First-principles data

C₁₃H₁₅CdI₂N₅ [P1̄] by r²SCAN+rVV10 => mean atoms-in-molecules (AIM) basin volume for Cd 19.9 Å³, mean atoms-in-molecules (AIM) basin volume for C 9.8 Å³, mean atoms-in-molecules (AIM) basin volume for N 12.2 Å³, mean atoms-in-molecules (AIM) basin volume for H 6.5 Å³, mean atoms-in-molecules (AIM) basin volume for I 52.1 Å³
Y₂NiPt₃Al₄ [P4̄m2] by r²SCAN => mean Bader charge on yttrium atoms 1.81 e, mean Bader charge on nickel atoms -1.07 e, mean Bader charge on platinum atoms -3.24 e, mean Bader charge on aluminum atoms 1.79 e